Calculations on nickel cobalt oxide (NiCoO2) (space group R-3m, no. 166) with r2SCAN+U yield a density of 6.61 g/cm³ and an energy above competing phases of 2 meV/atom.